{"compound": "HfVS₄", "system": "two-dimensional structure", "method": "DFT-PBE", "net moment [μB per atom]": 0.2}
{"compound": "VTaO₄", "space_group": "Pmn2₁", "method": "AM05+U", "net moment [μB per atom]": 0.3}